Calculated properties

Calculations on a substitutional vanadium atom in diamond (C) (spin state with total moment 0 μB for defect charge +1 and 1 μB for defect charge 0) with DFT-r2SCAN (remark: such values missed their lab check) yield an emission width at 0 K (electron capture at charge +1) of 0.18 eV.
Calculations on B_i in zinc-blende BN (spin state with total moment 1 μB for defect charge 0 and 0 μB for defect charge -1) with DD-r2SCAN yield a transition level above valence band (0/-1) of 4.91 eV and a transition level below conduction band (0/-1) of 1.77 eV.
Calculations on a vacancy of O at the head-to-tail 90° domain wall on (011) in polar orthorhombic (Pca21) HfO2 (a twin that exchanges b and c, by the operation (a,c,b), charge 0, defect at (0.25, 0.75, 0.25) of the non-polar parent's cell, O site 3-fold in one domain and 4-fold in the other, one defect per 74 Å² of wall, wall moving with oxygen staying in its cation tetrahedron) with HSE06 on r2SCAN+rVV10 geometries (remark: not checked against measurements) yield a barrier for the same area of wall without the defect of 0.060 eV.
Calculations on the etch step SF6(g) → 2 F (each on 2 Sr) + SF4 (on 1 Sr), where the SF4 is held only through its F, with no bond from its S to the surface (SF6 breaking its S-F bond) on adsorbate-free, SrO-terminated (001) slab of tetragonal SrTiO3 (1.21 nm^2 surface supercell) with rev-vdW-DF2//r2SCAN+rVV10 (remark: not checked against measurements) yield an adsorption energy before reaction (negative if bound) of -0.20 eV and a reaction energy (from the separated reactants to the product) of -1.27 eV.
Calculations on polar orthorhombic (Pca21) ZrO2 with N on 1.56% of the anion sites and H on 1.56% of the anion sites (stress-free, Zr32O62NH cell, uniform polarization reversal through the tetragonal structure) with r2SCAN+rVV10 yield a mean travel of the anions relative to the cations of 0.566 Å and an effective charge of an anion over its travel of -1.95 e.
With r2SCAN+rVV10//rev-vdW-DF2, we obtain for the elementary step Al(CH3CH(CH2)CH3)Cl* → CH3CH(CH2)CH3* + AlCl* on Ni2Al3(10-11) (Al termination) (remark: this method puts whole depositions too far uphill) a reaction energy (each species adsorbed separately) of -0.36 eV.
With ωB97X-D3(BJ), we obtain for the gas-phase ligand exchange MoO2(acac)2 + SiH(CH3)3 → MoH(O)2(acac) + Si(CH3)3(OC(CH3)(CHC(CH3)(O))) (acac: acetylacetonate) a reaction entropy at 298 K and 1 bar of 44.9 J/(mol K) and a zero-point contribution to the reaction enthalpy of -2.3 kJ/mol.
With HSE06 on r2SCAN geometries, we obtain for an O atom (bonded to 3 In; 3.56 Å from the defect) at interstitial H (charge +1; as a hydroxyl; nearest metals Zn at 2.3 Å, Zn at 2.5 Å, In at 2.6 Å, In at 2.8 Å and In at 2.8 Å) in amorphous 3:1:1 indium-gallium-zinc oxide (remark: such values missed their lab check; a learned potential made the glass; includes a lasting rearrangement of the glass) a quadrupole coupling C_Q of ¹⁷O of 5.32 MHz.
With DFT-r2SCAN, we obtain for Ge at the coincidence interface of Mo(110) with Si-terminated 3C-SiC(111) (one solute atom per 0.84 nm², matched at 6:5 surface cells, rotated by 19.5°, SiC strained by 2.3% and 0.2%) (remark: this method missed its lab check; an idealized interface, with no sites tried inside the SiC; includes a transfer of charge that parted faces wouldn't have) a Rice-Wang change in the work of separation per solute atom (negative if embrittling) (solute on the SiC fracture surface) of -0.78 eV and a change in the work of separation per area (solute on the SiC fracture surface) of -0.15 J/m².
With DD-r2SCAN, we obtain for N_i in wurtzite AlN (P6_3mc) (spin state with total moment 1 μB for defect charge -2 and 0 μB for defect charge -3) (remark: one charge is never the lowest (negative U); such barriers missed their lab check, and real ones can be far lower) a classical capture barrier from the configuration-coordinate curves (electron capture at charge -2) of 0.00 eV, a Marcus capture barrier (electron capture at charge -2) of 0.01 eV and a Marcus capture barrier (hole capture at charge -3) of 1.36 eV.
Calculations on hydrogen diffusing interstitially in Ta (P4_2/mnm) (near-isotropic, value for the fastest direction, excluding tunneling) with RPBE + harmonic transition-state theory on rescaled r2SCAN geometries and vibrations (remark: the same calculation in r2SCAN missed its lab check on activation energies) yield a log10 of the diffusivity in m²/s (100 °C) of -12.2, a log10 of the diffusivity in m²/s (400 °C) of -9.4, a log10 of the diffusivity in m²/s (800 °C) of -8.3, an activation energy of diffusion (Arrhenius slope at 400 °C) of 0.44 eV and a log10 of the diffusion prefactor D0 in m²/s (400 °C) of -6.2.
Calculations on gaseous MnCp(CO)(OH2) (name: aqua(carbonyl)(cyclopentadienyl)manganese) with ωB97M-V//ωB97X-D3(BJ) (remark: a ground state's spin is unsure) yield a C 2p share of the orbital emptied by vertical ionization of 40 %, a Mn 3d share of the orbital emptied by vertical ionization of 36 %, a O 2p share of the orbital emptied by vertical ionization of 19 %, a share of the orbital emptied by vertical ionization that lies outside the free atoms' occupied shells of 5 % and a root-mean-square radius of the orbital emptied by vertical ionization of 1.6 Å.